First-principles data

We ran r²SCAN+U on CoMn2TiO6 in R3 (at 300 K) and found that its κ_lat is 8.3 W/mK, its isotopically pure lattice thermal conductivity is 8.3 W/mK, its lattice thermal conductivity κL for 100 nm grains is 5.3 W/mK, its lattice component of thermal diffusivity is 2.7 mm²/s, its volumetric specific heat at constant volume is 3.09 MJ/(m³ K) and its heat-capacity-weighted mean anharmonic linewidth relative to frequency (%) is 1.8.

We ran DFT (r2SCAN) on Y4C7 in P21/c and found that its slope of ω(P) for the highest-energy phonon is 4.9 cm-1/GPa, its Grüneisen parameter γi of the highest-wavenumber mode is 0.32, its γ_min for phonon modes with ω ≥ 50 cm-1 is -0.4 and its B0 is 120 GPa.

When PtScTaO6 in P42nm is calculated with DFT (r2SCAN), the elastic stiffness C11 is 271 GPa, the elastic stiffness C12 is 206 GPa, the elastic stiffness C13 is 173 GPa, the elastic stiffness C33 is 443 GPa, the elastic stiffness C44 is 91.8 GPa and the elastic stiffness C66 is 212 GPa.

We ran DFT (r2SCAN) on YBi2WO8 in Cmmm (remark: has imaginary modes; without LO-TO splitting) and found that its maximum zone-center phonon frequency (no LO-TO splitting) is 775 cm-1.